Relaxed structures from a DFT study of an O vacancy near the interface of Al2O3 on Al0.25Ga0.75N(0001)

They can include metastable forms and reference structures, such as a clean host or a free molecule. Learned potentials proposed many of the starting structures, and made any amorphous part.

A reaction's end (Al71Ga56H6N75O78), relaxed in HSE06:
286
Lattice="11.4785 0 0 -0.4415 11.47 0 -0.3357 -0.4538 23.5157" pbc="T T T"
N 3.481 0.879 0.02
N 5.567 3.175 0.05
N 2.525 3.992 0.128
N 10.945 4.792 0.122
N 7.835 5.49 0.082
N 0.798 10.09 0.07
N 0.35 1.68 0.211
N 8.718 2.394 0.168
N 4.704 6.287 0.203
N 6.913 8.59 0.191
N 3.938 9.326 0.249
N 6.527 0.162 0.325
N 1.729 7.079 0.285
N 10.035 7.839 0.329
N 9.106 10.915 0.339
Al 5.163 1.454 0.732
Ga 2.177 2.174 0.731
Ga 7.34 3.713 0.696
Ga 10.471 3.005 0.76
Ga 4.313 4.465 0.771
Ga 1.217 5.252 0.807
Ga 9.567 5.998 0.813
Ga 6.528 6.762 0.784
Al 3.481 7.572 0.846
Ga 2.56 10.62 0.764
Ga 10.95 11.336 0.812
Al 8.275 0.714 0.889
Ga 0.349 8.351 0.855
Ga 8.66 9.086 0.903
Al 5.655 9.833 0.86
N 5.162 1.397 2.679
N 2.146 2.173 2.708
N 10.509 2.973 2.714
N 7.388 3.728 2.696
N 4.308 4.495 2.733
N 6.513 6.801 2.742
N 3.392 7.563 2.737
N 5.651 9.893 2.749
N 2.545 10.671 2.728
N 8.233 0.685 2.768
N 1.233 5.306 2.763
N 9.604 6.016 2.769
N 0.386 8.31 2.798
N 8.717 9.09 2.821
N 10.942 11.374 2.758
Al 6.493 0.185 3.339
Al 3.434 0.935 3.342
Ga 5.628 3.198 3.325
Ga 2.542 3.981 3.349
Ga 0.359 1.702 3.36
Ga 8.727 2.479 3.356
Ga 10.944 4.751 3.383
Ga 7.824 5.507 3.36
Ga 4.744 6.287 3.359
Al 1.676 7.048 3.377
Ga 10.063 7.808 3.386
Ga 6.944 8.581 3.406
Ga 3.86 9.368 3.35
Ga 0.802 10.118 3.401
Ga 9.156 10.891 3.392
N 6.515 0.186 5.242
N 3.399 0.909 5.263
N 0.311 1.734 5.321
N 8.778 2.486 5.317
N 5.637 3.226 5.287
N 2.54 3.988 5.304
N 10.925 4.716 5.344
N 7.807 5.554 5.316
N 4.789 6.323 5.32
N 1.662 7.044 5.279
N 10.034 7.846 5.339
N 3.835 9.393 5.304
N 0.822 10.134 5.349
N 9.169 10.848 5.347
N 6.984 8.57 5.359
Ga 8.281 0.689 5.919
Ga 5.173 1.44 5.9
Al 10.5 2.97 5.948
Ga 7.41 3.745 5.917
Ga 4.311 4.517 5.904
Ga 9.602 6.034 5.923
Al 6.526 6.814 5.913
Ga 3.423 7.59 5.925
Ga 0.347 8.334 5.943
Al 8.732 9.094 5.928
Ga 5.627 9.876 5.914
Al 2.549 10.641 5.925
Ga 11.387 -0.071 5.959
Ga 2.095 2.21 5.953
Ga 1.219 5.264 5.955
N 6.534 6.82 7.803
N 8.755 9.113 7.825
N 2.571 10.625 7.827
N -0.054 -0.032 7.918
N 8.283 0.719 7.879
N 5.163 1.463 7.853
N 2.063 2.259 7.941
N 10.497 2.925 7.861
N 7.435 3.718 7.872
N 4.26 4.514 7.853
N 1.248 5.245 7.931
N 9.621 6.023 7.866
N 3.428 7.635 7.882
N 0.353 8.327 7.895
N 5.584 9.887 7.864
Ga 5.625 3.255 8.439
Ga 4.76 6.318 8.426
Ga 6.964 8.633 8.436
Ga 6.501 0.204 8.495
Ga 3.4 0.941 8.503
Al 0.332 1.712 8.532
Al 8.745 2.464 8.451
Al 2.559 4.009 8.514
Ga 10.915 4.738 8.517
Ga 7.846 5.539 8.471
Ga 1.677 7.059 8.531
Ga 10.057 7.806 8.502
Al 3.856 9.392 8.474
Ga 0.813 10.113 8.528
Ga 9.195 10.902 8.489
N 8.77 2.483 10.334
N 4.779 6.304 10.348
N 5.604 3.296 10.377
N 7.823 5.556 10.422
N 10.061 7.774 10.447
N 6.949 8.718 10.37
N 3.855 9.431 10.375
N 9.221 10.908 10.436
N 6.461 0.218 10.457
N 3.378 0.922 10.475
N 0.313 1.717 10.483
N 2.626 4.043 10.454
N 10.876 4.715 10.487
N 1.692 7.041 10.512
N 0.859 10.077 10.491
Ga 7.41 3.738 10.912
Ga 8.281 0.701 11.049
Ga 5.139 1.534 11.02
Ga 2.098 2.259 11.034
Al 10.447 2.948 11.022
Al 4.392 4.59 11.002
Ga 1.192 5.248 11.029
Ga 6.52 6.888 10.961
Ga 3.498 7.614 10.992
Ga 8.76 9.13 10.993
Al 5.602 9.919 10.982
Ga -0.05 -0.14 11.147
Ga 0.338 8.29 11.127
Al 2.561 10.631 11.11
Ga 9.55 6.025 11.188
H 8.295 0.721 12.588
O 6.66 7.36 12.725
O 5.362 9.892 12.726
O 4.796 2.051 12.839
O 10.405 2.952 12.847
O 7.369 3.416 12.752
O 4.756 4.771 12.765
O 3.895 7.477 12.791
O 9.118 9.009 12.816
O 0.857 5.106 12.888
O 2.632 10.85 12.906
O 1.939 2.484 12.983
O 9.067 6.121 13.04
O 0.235 7.996 13.005
O -0.209 10.858 12.959
Al 5.739 3.413 13.633
Al 0.528 3.466 13.605
Al 8.217 7.695 13.559
Al 5.361 8.281 13.701
Al 8.768 2.87 13.763
Al 4.016 6.037 13.824
Al 4.199 10.705 13.821
Al 10.67 9.337 13.879
Al 3.404 2.186 13.97
Al 0.811 6.595 13.999
Al 1.614 -0.182 14.186
O 8.704 1.286 14.605
O 2.452 6.048 14.668
O 5.536 0.404 14.805
H 11.026 5.577 14.78
O 6.979 8.574 14.755
O 4.226 3.521 14.868
Al 9.238 5.741 14.859
O 5.149 6.786 14.901
O 4.252 9.294 14.868
O 3.084 0.769 15.005
O 0.418 0.936 14.998
O 9.458 7.572 15.029
O 6.771 2.91 15.075
O 9.122 3.98 15.054
O 0.757 9.827 15.102
O 9.517 10.207 15.088
Al 10.174 0.464 15.238
Al 7.061 1.063 15.42
O 0.646 3.461 15.351
H 0.571 7.501 15.374
O 7.488 5.805 15.599
Al 8.053 9.528 15.824
Al 6.516 7.252 16.022
Al 7.501 4.107 16.242
Al 4.515 0.745 16.358
Al -0.217 4.691 16.411
Al 2.315 6.267 16.434
O 7.304 11.003 16.379
Al 0.513 1.94 16.555
Al 4.382 3.843 16.62
Al 0.948 8.952 16.613
Al 4.011 8.998 16.559
O 2.531 8.021 16.735
O 10.299 1.239 16.788
O 9.739 5.681 16.814
O 6.172 1.314 17.016
Al 9.588 7.457 16.95
O 7.951 8.191 17.012
O 0.795 5.879 17.078
O 3.838 2.252 17.154
O 5.301 7.927 17.229
O 5.954 4.36 17.283
O 3.317 5.092 17.313
O 10.768 8.743 17.276
O 3.959 10.644 17.288
O -0.232 3.34 17.585
O 8.522 3.681 17.684
Al 7.177 0.254 17.91
O 1.51 1.312 17.949
Al 9.614 2.338 17.979
O 1.52 9.742 18.282
Al 9.074 5.22 18.61
O 8.485 1.07 18.662
Al 3.273 2.222 18.828
O 9.701 7.039 18.856
Al 10.324 9.25 18.938
Al 1.541 -0.124 19.023
Al 5.05 7.571 18.95
Al 5.877 4.529 19.102
O 5.917 10.675 19.07
O 2.097 3.565 19.226
Al 2.909 5.208 19.241
O 8.708 9.995 19.231
Al 4.095 10.555 19.207
O -0.624 10.942 19.161
O 4.642 5.908 19.334
O 3.731 8.731 19.261
O 3.387 0.497 19.442
Al 0.274 3.329 19.364
O 1.691 6.561 19.4
O 10.541 2.037 19.517
O 10.642 4.803 19.522
Al 1.922 8.368 19.492
Al 9.843 0.369 19.59
O 4.782 3.168 19.557
O 7.525 5.088 19.602
Al -0.182 6.549 19.681
Al 7.123 9.573 19.716
O 6.482 7.994 19.812
O 0.089 8.41 19.936
O 1.579 -0.369 20.995
O 6.705 1.987 21.244
O 0.539 3.501 21.238
O 3.037 5.012 21.181
O 3.979 10.525 21.186
O 9.277 0.509 21.309
O 2.029 8.586 21.329
O 3.391 2.173 21.429
Al 5.213 2.835 21.438
O 5.783 4.664 21.428
Al 3.162 0.352 21.544
O 8.924 3.753 21.496
Al 7.581 5.031 21.539
O 10.804 6.274 21.453
O 7.234 9.655 21.49
O 8.007 6.831 21.616
O 4.808 7.551 21.603
O 10.025 9.189 21.645
Al 0.467 9.513 21.628
Al 10.585 4.453 21.714
Al 8.322 2.025 21.788
Al 2.233 3.534 21.758
Al 4.454 5.802 21.844
Al 6.611 7.98 21.758
Al 3.65 8.914 21.892
Al 9.623 7.449 22.014
Al 8.738 10.375 22.036
H 0.008 1.208 22.708
H 6.22 -0.308 22.816
H 1.361 6.649 22.782

A reaction's end (Al71Ga56H4N75O78), relaxed in HSE06:
284
Lattice="11.4785 0 0 -0.4415 11.47 0 -0.3357 -0.4538 23.5157" pbc="T T T"
N 3.489 0.891 0.017
N 5.575 3.184 0.047
N 2.528 4.002 0.118
N 10.951 4.798 0.118
N 7.842 5.499 0.075
N 0.8 10.096 0.066
N 0.355 1.687 0.207
N 8.723 2.403 0.16
N 4.708 6.295 0.209
N 6.918 8.598 0.188
N 6.533 0.167 0.324
N 1.733 7.086 0.285
N 10.039 7.849 0.326
N 3.945 9.335 0.256
N 9.113 10.927 0.327
Al 5.171 1.463 0.731
Ga 2.181 2.183 0.726
Ga 7.346 3.723 0.692
Ga 10.475 3.01 0.756
Ga 4.317 4.469 0.769
Ga 1.221 5.258 0.807
Ga 9.571 6.004 0.81
Ga 6.536 6.768 0.783
Ga 2.564 10.629 0.762
Ga 10.954 11.343 0.81
Al 8.281 0.722 0.884
Al 3.484 7.578 0.85
Ga 0.353 8.357 0.854
Ga 8.665 9.097 0.898
Al 5.662 9.839 0.865
N 5.165 1.395 2.677
N 2.148 2.171 2.703
N 10.511 2.971 2.711
N 7.392 3.727 2.692
N 4.309 4.492 2.73
N 6.516 6.799 2.74
N 3.393 7.561 2.738
N 2.546 10.669 2.724
N 8.237 0.683 2.763
N 1.235 5.303 2.761
N 9.607 6.014 2.766
N 0.388 8.308 2.796
N 8.72 9.09 2.816
N 5.654 9.891 2.751
N 10.944 11.371 2.754
Al 6.496 0.183 3.339
Al 3.436 0.932 3.339
Ga 5.631 3.196 3.322
Ga 2.544 3.977 3.348
Ga 0.361 1.698 3.358
Ga 8.729 2.476 3.354
Ga 10.945 4.748 3.383
Ga 7.827 5.504 3.358
Ga 4.746 6.284 3.356
Al 1.676 7.045 3.377
Ga 10.064 7.807 3.385
Ga 6.948 8.579 3.407
Ga 3.862 9.366 3.351
Ga 0.804 10.115 3.4
Ga 9.159 10.889 3.394
N 6.516 0.175 5.24
N 3.398 0.895 5.259
N 0.309 1.718 5.318
N 8.778 2.474 5.314
N 5.638 3.214 5.282
N 2.538 3.975 5.301
N 10.923 4.704 5.344
N 7.807 5.543 5.314
N 4.787 6.312 5.316
N 1.66 7.032 5.277
N 10.033 7.835 5.337
N 3.834 9.382 5.303
N 0.821 10.122 5.346
N 9.17 10.835 5.347
N 6.985 8.559 5.358
Ga 8.282 0.675 5.921
Ga 5.172 1.427 5.897
Al 10.499 2.955 5.947
Ga 7.41 3.732 5.915
Ga 4.311 4.504 5.897
Ga 9.601 6.024 5.924
Al 6.525 6.803 5.911
Ga 3.421 7.577 5.924
Ga 0.345 8.322 5.944
Al 8.732 9.082 5.933
Ga 5.627 9.864 5.913
Al 2.546 10.627 5.926
Ga 11.386 -0.086 5.964
Ga 2.093 2.192 5.95
Ga 1.218 5.252 5.955
N 5.16 1.443 7.848
N 4.258 4.492 7.842
N 6.528 6.801 7.799
N 8.751 9.093 7.83
N 2.563 10.6 7.827
N -0.057 -0.06 7.924
N 8.282 0.697 7.878
N 2.058 2.228 7.934
N 10.494 2.898 7.859
N 7.433 3.698 7.869
N 1.244 5.221 7.931
N 9.617 6.009 7.866
N 3.421 7.614 7.88
N 0.35 8.306 7.894
N 5.58 9.868 7.86
Ga 5.621 3.235 8.436
Ga 4.753 6.295 8.421
Ga 6.959 8.612 8.438
Ga 6.499 0.184 8.492
Ga 3.398 0.913 8.5
Al 0.327 1.682 8.538
Al 8.741 2.441 8.451
Al 2.56 3.975 8.498
Ga 10.905 4.713 8.508
Ga 7.84 5.522 8.466
Ga 1.669 7.038 8.535
Ga 10.059 7.79 8.513
Al 3.852 9.37 8.471
Ga 0.808 10.083 8.546
Ga 9.192 10.88 8.501
N 8.761 2.455 10.333
N 4.765 6.274 10.341
N 6.458 0.194 10.45
N 5.597 3.273 10.373
N 2.63 3.988 10.425
N 7.811 5.536 10.415
N 6.937 8.69 10.373
N 3.851 9.404 10.368
N 9.213 10.878 10.449
N 3.379 0.88 10.469
N 0.305 1.672 10.491
N 10.86 4.682 10.474
N 1.682 7.001 10.518
N 10.064 7.757 10.458
N 0.854 10.028 10.514
Ga 7.404 3.716 10.903
Ga 5.135 1.508 11.011
Ga 2.096 2.209 11.029
Al 10.44 2.912 11.023
Al 4.376 4.561 10.996
Ga 1.197 5.185 10.977
Ga 6.502 6.861 10.96
Ga 3.486 7.589 10.981
Ga 8.745 9.099 11.004
Al 5.593 9.899 10.982
Ga 8.273 0.676 11.057
Al 2.557 10.593 11.112
Ga -0.059 -0.198 11.181
Ga 9.542 6.007 11.165
Ga 0.338 8.237 11.198
H 8.268 0.696 12.595
O 7.349 3.406 12.74
O 6.616 7.325 12.729
O 5.348 9.898 12.724
O 4.787 2.022 12.828
O 10.388 2.882 12.85
O 4.704 4.763 12.766
O 0.928 4.906 12.809
O 3.89 7.493 12.776
O 9.058 8.963 12.826
O 2.611 10.802 12.909
O 1.934 2.353 12.972
O 9.064 6.124 13.012
O -0.231 10.724 12.989
O 0.203 7.845 13.085
Al 0.53 3.333 13.6
Al 5.712 3.405 13.622
Al 8.165 7.639 13.568
Al 5.336 8.281 13.691
Al 8.745 2.873 13.766
Al 3.951 6.057 13.801
Al 4.188 10.721 13.83
Al 10.576 9.189 13.945
Al 3.396 2.115 13.969
Al 0.603 6.264 13.951
Al 1.147 11.167 14.187
O 8.7 1.293 14.617
O 2.359 6.12 14.627
O 5.547 0.419 14.805
Al 9.452 5.758 14.786
O 6.963 8.561 14.751
O 4.204 3.472 14.854
O 5.093 6.768 14.915
O 4.264 9.305 14.868
O 3.105 0.683 15.008
O 0.442 0.871 15.008
O 9.129 4.002 15.032
O 9.575 7.654 14.999
O 6.778 2.939 15.059
O 0.749 9.691 15.143
O 9.487 10.216 15.108
Al 10.177 0.465 15.238
O 0.739 3.414 15.339
Al 7.058 1.091 15.426
O 7.551 5.875 15.51
Al 8.015 9.548 15.823
Al 6.51 7.237 16
Al 7.549 4.181 16.168
Al -0.156 4.777 16.295
Al 4.519 0.755 16.356
Al 2.354 6.332 16.393
O 7.273 11.016 16.391
Al 0.537 1.964 16.548
Al 4.377 3.856 16.589
Al 4.029 9.022 16.553
O 2.511 8.091 16.712
O 10.32 1.292 16.765
O 9.748 5.727 16.827
Al 0.994 9.113 16.773
O 0.757 6.112 16.907
Al 9.628 7.501 16.927
O 6.162 1.346 17.018
O 7.977 8.198 16.988
O 3.829 2.267 17.146
O 5.957 4.422 17.221
O 5.31 7.942 17.219
O 3.287 5.111 17.274
O 10.811 8.782 17.31
O 3.961 10.658 17.294
O -0.195 3.43 17.536
O 8.516 3.723 17.652
Al 7.17 0.291 17.916
Al 9.621 2.393 17.941
O 1.502 1.333 17.972
O 1.57 9.808 18.36
O 8.495 1.112 18.633
Al 9.086 5.258 18.571
Al 3.286 2.249 18.824
O 9.721 7.126 18.876
Al 5.067 7.588 18.941
Al 5.897 4.553 19.043
Al 10.286 9.226 18.984
Al 1.525 -0.072 19.086
O 5.906 10.717 19.081
O 2.113 3.597 19.212
Al 2.928 5.23 19.234
O 8.687 10.031 19.224
Al 4.084 10.574 19.208
O -0.63 10.938 19.184
Al 0.281 3.377 19.323
O 4.654 5.923 19.296
O 3.742 8.737 19.259
O 1.69 6.572 19.368
O 3.394 0.532 19.46
O 10.558 2.076 19.469
O 4.8 3.201 19.531
O 10.647 4.852 19.495
Al 1.946 8.375 19.529
Al 9.846 0.405 19.562
O 7.532 5.119 19.579
Al -0.18 6.582 19.692
Al 7.108 9.613 19.724
O 6.488 8.024 19.81
O 0.121 8.437 19.958
O 1.584 -0.34 21.015
O 6.713 2.011 21.23
O 0.546 3.535 21.212
O 3.047 5.041 21.171
O 3.979 10.536 21.186
O 9.287 0.537 21.289
O 2.047 8.597 21.348
O 3.405 2.206 21.421
Al 5.225 2.864 21.423
O 5.789 4.686 21.432
Al 3.178 0.379 21.548
O 8.932 3.772 21.481
Al 7.585 5.048 21.522
O 10.81 6.291 21.457
O 7.23 9.681 21.496
O 8.01 6.846 21.609
O 4.817 7.562 21.6
O 10.019 9.202 21.623
Al 0.474 9.526 21.63
Al 2.238 3.56 21.748
Al 10.591 4.469 21.714
Al 8.328 2.045 21.78
Al 6.618 7.997 21.756
Al 4.463 5.816 21.857
Al 3.668 8.929 21.904
Al 9.623 7.463 22.014
Al 8.743 10.401 22.022
H 0.012 1.211 22.703
H 6.226 -0.307 22.816
H 1.367 6.655 22.782
